Within r²SCAN, La4InGa3O12 (P-1) (remark: doubtful) is found to have a harmonic mean of the directional hole effective masses of 2.327 m₀.